DFT (r2SCAN) run on BiSc3Se2 (C2/c) finished: mass per unit volume = 6.15 g/cm^3, signed distance to the hull of all other phases (positive above) = 65 meV/atom, crystal binding energy relative to isolated atoms = 4.68 eV/atom, density of states at the Fermi level = 0.56 per eV per atom
DFT (r2SCAN) run on Nb2Te2S (P21/m) finished: mass per unit volume = 6.80 g/cm^3, signed distance to the hull of all other phases (positive above) = 37 meV/atom, crystal binding energy relative to isolated atoms = 4.85 eV/atom, density of states at the Fermi level = 0.37 per eV per atom
DFT (r2SCAN) run on columbite titanium(IV) oxide finished: mass per unit volume = 4.33 g/cm^3, signed distance to the hull of all other phases (positive above) = 8 meV/atom, crystal binding energy relative to isolated atoms = 6.77 eV/atom; vs lab value: density = 4.37 g/cm³ (srilankite); TiO2 (rutile, P42/mnm): cohesive energy = 6.63 eV per atom
DFT (r2SCAN) run on In2CS (I-42d) finished: mass per unit volume = 5.48 g/cm^3, signed distance to the hull of all other phases (positive above) = 359 meV/atom, crystal binding energy relative to isolated atoms = 3.84 eV/atom
r²SCAN+rVV10 run on Nd3NS3 (Pnma) finished: mass per unit volume = 5.64 g/cm^3, signed distance to the hull of all other phases (positive above) = -12 meV/atom
DFT (r2SCAN) run on Sr3Al3Ge2SbO14 (P321) finished: mass per unit volume = 4.59 g/cm^3, signed distance to the hull of all other phases (positive above) = -26 meV/atom, crystal binding energy relative to isolated atoms = 5.65 eV/atom
r²SCAN+rVV10 run on Ba3TaSb3O (Pnma) finished: mass per unit volume = 5.59 g/cm^3, signed distance to the hull of all other phases (positive above) = 48 meV/atom, crystal binding energy relative to isolated atoms = 4.75 eV/atom
DFT (r2SCAN) run on Ti5In2Sn (I4/mmm) finished: mass per unit volume = 6.55 g/cm^3, signed distance to the hull of all other phases (positive above) = 8 meV/atom, crystal binding energy relative to isolated atoms = 4.23 eV/atom, density of states at the Fermi level = 0.60 per eV per atom
DFT (r2SCAN) run on LiVF3 (R3c) finished: mass per unit volume = 3.53 g/cm^3, signed distance to the hull of all other phases (positive above) = 24 meV/atom, crystal binding energy relative to isolated atoms = 4.84 eV/atom
r²SCAN+D4 run on α-tetraphosphorus tetrasulfide (C2/c) finished: mass per unit volume = 2.24 g/cm^3, signed distance to the hull of all other phases (positive above) = 26 meV/atom; vs lab value: density = 2.22 g/cm³ (α)
DFT (r2SCAN) run on BiRu2O6 (P-31m) finished: mass per unit volume = 7.31 g/cm^3, signed distance to the hull of all other phases (positive above) = 28 meV/atom, crystal binding energy relative to isolated atoms = 4.71 eV/atom
DFT (r2SCAN) run on Sb3O4F (Pc), spin-paired calculation finished: mass per unit volume = 5.54 g/cm^3, crystal binding energy relative to isolated atoms = 4.06 eV/atom
r²SCAN+rVV10 run on Ca3V2O8 (tricalcium divanadate) (C2/m) finished: mass per unit volume = 3.53 g/cm^3, signed distance to the hull of all other phases (positive above) = -10 meV/atom, crystal binding energy relative to isolated atoms = 6.15 eV/atom; vs lab value: Ca3V2O8 (R3c): density = 3.177 g/cm³ (X-ray density)
DFT (r2SCAN) run on half-Heusler ZrPtSn finished: mass per unit volume = 10.37 g/cm^3, signed distance to the hull of all other phases (positive above) = -267 meV/atom, crystal binding energy relative to isolated atoms = 6.03 eV/atom
DFT (r2SCAN) run on Mn3CoSi (P213) finished: mass per unit volume = 6.76 g/cm^3, signed distance to the hull of all other phases (positive above) = 42 meV/atom, crystal binding energy relative to isolated atoms = 4.10 eV/atom, density of states at the Fermi level = 0.50 per eV per atom
r²SCAN+rVV10 run on KTi4Se8 (R-3m) finished: mass per unit volume = 4.04 g/cm^3, signed distance to the hull of all other phases (positive above) = 8 meV/atom, crystal binding energy relative to isolated atoms = 4.61 eV/atom, density of states at the Fermi level = 0.42 per eV per atom
DFT (r2SCAN) run on MnVS3 (P-1) finished: mass per unit volume = 3.77 g/cm^3, signed distance to the hull of all other phases (positive above) = 34 meV/atom, crystal binding energy relative to isolated atoms = 4.40 eV/atom, density of states at the Fermi level = 0.25 per eV per atom
DFT (r2SCAN) run on Ca4ZnO5 (I4) finished: mass per unit volume = 3.91 g/cm^3, signed distance to the hull of all other phases (positive above) = 60 meV/atom, crystal binding energy relative to isolated atoms = 5.24 eV/atom
DFT (r2SCAN) run on Sc2Hf3N4 (P-3m1) finished: mass per unit volume = 9.85 g/cm^3, signed distance to the hull of all other phases (positive above) = 11 meV/atom, crystal binding energy relative to isolated atoms = 7.06 eV/atom, density of states at the Fermi level = 0.34 per eV per atom
r²SCAN+rVV10 run on MgAuInSe3 (Cm) finished: mass per unit volume = 5.88 g/cm^3, signed distance to the hull of all other phases (positive above) = 108 meV/atom, crystal binding energy relative to isolated atoms = 3.42 eV/atom
r²SCAN+rVV10 run on Ra2PrInSe5 (Cmc21) finished: mass per unit volume = 6.32 g/cm^3, signed distance to the hull of all other phases (positive above) = -7 meV/atom
r²SCAN+U run on Ca3Mn2Si3O12 (I41/a) finished: mass per unit volume = 3.82 g/cm^3, signed distance to the hull of all other phases (positive above) = 5 meV/atom
r²SCAN+rVV10 run on YSc3S6 (P21/m) finished: mass per unit volume = 3.43 g/cm^3, signed distance to the hull of all other phases (positive above) = 14 meV/atom, crystal binding energy relative to isolated atoms = 5.79 eV/atom
DFT (r2SCAN) run on scheelite-type calcium molybdenum oxide finished: mass per unit volume = 4.28 g/cm^3, signed distance to the hull of all other phases (positive above) = -184 meV/atom, crystal binding energy relative to isolated atoms = 5.92 eV/atom; vs lab value: density = 4.23 g/cm³ (powellite)